First-principles data

amorphous InGaZnO₄ quenched at 270 K/ps, O atom (bonded to 1 In, 1 Ga and 1 Zn; 2.85 Å from the defect) at interstitial H (charge -1; as H on metal; nearest metals Zn at 1.6 Å, Zn at 2.0 Å, In at 2.7 Å, Ga at 2.8 Å and Zn at 3.1 Å)
functional: r2SCAN
remark: not checked against measurements; a learned potential made the glass; usually not the lowest form at this charge; includes a lasting rearrangement of the glass; without the cell's charged background, about 0.2 eV higher per unit of positive charge; with the core hole its sign may differ
initial-state O 1s binding-energy shift (relative to its element's mean in the defect-free film): -0.38 eV
initial-state O 1s binding-energy shift (relative to the same atom without the defect): -0.07 eV